{"compound": "NiCuAl2", "space_group": "P4/mmm", "system": "+3.6% biaxial strain in the (001) plane", "method": "PW91", "mean density of states in a window of roughly ±0.2 eV centred on E_F [states/eV per atom]": 0.266, "Fermi-surface average of v_F [10⁵ m/s]": 8.800, "strain energy per atom [meV/atom]": 12.52, "average of the two in-plane principal stresses (tension taken as positive) [GPa]": 4.347}